Computed values

With PBE+D3, we obtain for SnSi3O8 (No. 3) (remark: doubtful: it includes the strain energy of another functional's geometry) a mixing enthalpy with respect to Pbcn SnO2 and Pbcn SiO2 of 83.51 meV/atom.